Calculated properties

LAK with a full core hole on r²SCAN geometries run on amorphous In-Ga-Zn oxide (In:Ga:Zn = 3:1:2), O atom (neighbours Zn at 1.92 Å (which has 4 O), Ga at 1.92 Å (5 O), In at 2.05 Å (6 O)), defect-free, quenched sample 5, 1 eV broadening, energy scale calibrated to ZnO's measured peak (remark: not checked against measurements; a learned potential made the glass) finished: O K-edge absorption cross section at the 1st of 2 peaks = 0.93 Mb, O K-edge XAS intensity at the top of peak 2 of 2 (as a cross section) = 0.72 Mb
ωB97M-V//ωB97X-D3(BJ) run on the gas-phase reaction Hf(CH3O)(MeCp)2(CH3) + SiH(NH2)3 → HfH(CH3O)(MeCp)(CH3) + Si(NH2)3(cyclo[C(CH3)CHCHCHCH]), second reactant: a molecular model of a hydride on nitride; surface modeled: silicon nitride (remark: another of the model's groups binds in the highest saddle, which may lie too low) finished: Eckart transmission coefficient for the highest-energy transition state at 100 °C = 1, Eckart transmission coefficient for the highest-energy transition state at 200 °C = 1, Eckart transmission coefficient for the highest-energy transition state at 300 °C = 1, Eckart transmission coefficient for the highest-energy transition state at 400 °C = 1
r²SCAN + harmonic transition-state theory run on added fluorine atom in amorphous W₃₆Si₁₄N₅₀, averaged over cells, tunneling neglected (remark: not checked against measurements; the glass itself settled at a site, which makes this unsure; a most stable site has a host atom moved to another place, and a lower one may have been missed; a cell of the glass isn't fully settled; the settled glass's own saddles weren't calculated, which makes the barrier unsure; an unconverged hop may be higher; for H in metallic glasses such barriers are mostly above the measured ones; a learned potential made the glass; may be off by several orders of magnitude) finished: base-10 logarithm of the diffusivity in m²/s at 25 °C = -69.5, base-10 logarithm of the diffusivity in m²/s at 100 °C = -56.9, base-10 logarithm of the diffusivity in m²/s at 400 °C = -34.6
r2SCAN meta-GGA run on cubic BN (F-43m) with S on 3.12% of the N sites (2.7×10²¹ cm⁻³), periodic array of neutral dopants, at the undoped r2SCAN lattice, no spin-orbit coupling (remark: not checked against measurements) finished: VBM energy of the doped crystal relative to the pristine VBM, after alignment at the host cores = 0.014 eV, Bloch character retained by the valence band edge = 98 %, S character of the VBM = 4.1 %, doping-induced conduction band edge shift (aligned at the host cores) = -0.244 eV, conduction-band-edge spectral weight after doping = 98 %, CBM weight on S = 7.5 %
RPBE run on Zr diffusion along the symmetric tilt grain boundary of hcp Ru with boundary plane (112̄2) and tilt axis [11̄00] (remark: the same calculation in r2SCAN missed its lab check) finished: energy of the segregated solute minus that at its most stable site in bulk Ru = -0.55 eV
r2SCAN meta-GGA run on amorphous In-Zn mixed oxide with a molar In-to-Zn ratio of 5:1, In atom (with a share of the trapped electrons; neighbours O at 2.04, 2.13, 2.16 and 2.38 Å; nearest metal In at 2.83 Å; 2.45 Å from the defect) at interstitial H (charge -1; as a hydroxyl; nearest metals In at 2.4 Å, Zn at 2.5 Å, In at 2.7 Å, In at 2.9 Å and In at 2.9 Å) (remark: not checked against measurements; a learned potential made the glass; it may ionize in a larger cell; metals trap two of the electrons, and in HSE06 such forms are almost never as stable as charge +1; without the cell's charged background, about 0.2 eV higher per unit of positive charge; with the core hole its sign may differ) finished: initial-state In 1s binding energy relative to the average for indium in the defect-free film = 0.08 eV, initial-state In 1s core-level shift (CLS) from the same atom's binding energy in the pristine structure = 0.14 eV
HISS run on O vacancy with added NH near the interface of HfO2/SiO2 on Si(001), 0.1 Å from the upper (001) face of Si, interface 1, into amorphous SiO₂ (remark: one site in one model; not checked against measurements) finished: Eb (positive if bound) relative to an isolated NH radical at fixed charge 0 = 5.36 eV, E_bind (> 0 for bound) with respect to free NH•, EF at VBM(Si) = 5.36 eV, binding energy of NH relative to the free radical (positive = bound), Fermi energy at the Si gap centre = 5.36 eV, binding energy of NH relative to the free radical (positive = bound), Fermi energy at the Si conduction band edge = 5.36 eV
LAK on r²SCAN geometries run on amorphous In-Ga-Zn-O (In:Ga:Zn = 3:1:1), Zn atom (neighbours O at 1.90, 1.92 and 2.04 Å; H at 1.76 Å; nearest metal In at 3.03 Å; 1.71 Å from the defect) at an O vacancy holding one H (charge +1; as H on metal; the missing O was bonded to 2 In and 2 Zn; nearest metals Zn at 1.7 Å, Zn at 1.8 Å, In at 2.5 Å, In at 2.7 Å and Zn at 3.6 Å) (remark: such values missed their lab check; a learned potential made the glass) finished: ⁶⁷Zn NQCC (C_Q) = -22.7 MHz, EFG asymmetry parameter η = 0.80